Simulation summary

formula	system	functional	remark	result
O_3≡Si• defect near the SiO2/Si(001) interface (model 2)	2.6 Å into the amorphous SiO2 from interface 1, total charge 0, reaction: Si-H + H′2 → Si-H′ + HH′	HSE06 hybrid DFT	one path at one site in one model; this method missed its lab check	energy of the initial state relative to the neutral passivated site alone and H2 in the gas 0.01 eV; energy of the transition state relative to the neutral passivated site alone and H2 in the gas 2.80 eV; energy of the final state relative to the neutral passivated site alone and H2 in the gas 0.06 eV
N3≡Si• dangling bond near the Si3N4/GaN polar-face interfaces	5.1 Å into the amorphous Si3N4 from interface 2, the N face, (000-1), of GaN against Si3N4, total charge 0, reaction: Si-H + H′2 → Si-H′ + HH′	RPBE	one path at one site in one model; not checked against measurements	energy of the initial state relative to the neutral passivated site alone and H2 in the gas 0.84 eV; energy of the final state relative to the neutral passivated site alone and H2 in the gas 0.84 eV